First-principles data

Compound & Symmetry & System & Theory & Remark & Result \\
\hline
H₃TeCCl₃ & #14 & +1% strain applied along the [010] axis & r²SCAN+D3(BJ) & - & largest Cl–ligand distance in the first coordination shell 2.933 Å; mean strain normal to the load axis -0.371 % \\
MnCl₂ & #12 & under biaxial strain of +2.4% in the (001) plane & rev-vdW-DF2 & - & largest Cl–ligand distance in the first coordination shell 2.549 Å; lattice strain Δd/d0 of the (001) planes -1.882 % \\
Cs2Tl2Br3Cl3 & Fmm2 & +0.8% uniaxial strain along [010] & DFT (r2SCAN) & - & largest Cl–ligand distance in the first coordination shell 2.976 Å; mean strain normal to the load axis -0.136 % \\
orthorhombic CaCl₂ & #58 & under biaxial strain of -2% in the (100) plane & DFT (PBEsol) & - & largest Cl–ligand distance in the first coordination shell 2.718 Å; lattice strain Δd/d0 of the (100) planes 2.344 % \\
Sc2PBr2Cl & Pmmm & +2% biaxial strain in the (010) plane & DFT (PBE) & - & largest Cl–ligand distance in the first coordination shell 2.642 Å; lattice strain Δd/d0 of the (010) planes -0.528 % \\
AuTe2Cl & Cmcm & +1% uniaxial strain along [100] & DFT (PBE) & - & largest Cl–ligand distance in the first coordination shell 3.671 Å; mean strain normal to the load axis -0.305 % \\
RbK₅Cl₆ & #12 & under biaxial strain of +2.25% in the (100) plane & DFT (PBEsol) & - & largest Cl–ligand distance in the first coordination shell 3.237 Å; lattice strain Δd/d0 of the (100) planes -2.468 % \\
Li₃AgCl₃Br & #107 & +1% strain applied along the [110] axis & DFT (PBE) & doubtful & largest Cl–ligand distance in the first coordination shell 2.836 Å \\
AlCl₃ & #12 & under biaxial strain of +0.75% in the (001) plane & PBE+D3(BJ) & - & largest Cl–ligand distance in the first coordination shell 2.339 Å; lattice strain Δd/d0 of the (001) planes -0.206 % \\
Na₃Li₃Cl₄I₂ & #10 & under biaxial strain of -3% in the (100) plane & DFT (PBEsol) & - & largest Cl–ligand distance in the first coordination shell 2.875 Å; lattice strain Δd/d0 of the (100) planes 2.229 % \\
Mg₂TlAlCl₈ & #65 & under 0.5 GPa & DFT (PBEsol) & - & largest Cl–ligand distance in the first coordination shell 2.502 Å; volume strain εV -7.649 % \\
CsCuCl3 & C2221 & +0.5% biaxial strain in the (001) plane & DFT (PBEsol) & - & largest Cl–ligand distance in the first coordination shell 2.345 Å; lattice strain Δd/d0 of the (001) planes -0.291 % \\
LiBiCl₄ & - & two-dimensional crystal, biaxial strain ε∥ = +1.5% & DFT (PBE) & doubtful: the result may have an error that comes from the set-up or the analysis & largest Cl–ligand distance in the first coordination shell 2.813 Å \\
HfTiBr₅Cl₃ & #1 & - & PBE+D3(BJ) & - & largest Cl–ligand distance in the first coordination shell 2.595 Å \\
HfZrCl₈ & #3 & under biaxial strain of +2% in the (100) plane & PBE+D3(BJ) & - & largest Cl–ligand distance in the first coordination shell 2.681 Å; lattice strain Δd/d0 of the (100) planes -0.957 % \\
Sc₂PCl & #69 & under 6 GPa & DFT (r2SCAN) & - & largest Cl–ligand distance in the first coordination shell 2.639 Å; volume strain εV -8.468 % \\
Ag₃Cu₂Cl₅ & #12 & under biaxial strain of -2% in the (010) plane & DFT (PBEsol) & - & largest Cl–ligand distance in the first coordination shell 2.707 Å \\
Cs₅Cl₃Br₂ & #65 & -1% strain applied along the [010] axis & DFT (PBEsol) & - & largest Cl–ligand distance in the first coordination shell 3.608 Å; mean strain normal to the load axis 0.282 % \\
alpha-MoCl3 & C2/m & -3.6% biaxial strain in the (001) plane & rVV10 & - & largest Cl–ligand distance in the first coordination shell 2.512 Å; lattice strain Δd/d0 of the (001) planes 2.338 % \\
Hf₂Br₃Cl₃ & #8 & under biaxial strain of -1% in the (001) plane & PBE+D3(BJ) & - & largest Cl–ligand distance in the first coordination shell 2.549 Å; lattice strain Δd/d0 of the (001) planes 0.511 % \\